Formula; Symmetry; Functional; Result
MoNbN2; I41/amd; DFT (PBEsol); cell volume per atom 10.2 Å3/atom
Sn2ZrTiO6; P4mm; DFT (PBE); "density ρ 5.474 g/cc; ⟨dNN⟩ 2.008 Å; cell length a 5.575 Å; unit cell dimension c 4.611 Å; mean distance d_avg of the 12 nearest atoms from the Sn site 2.909 Å"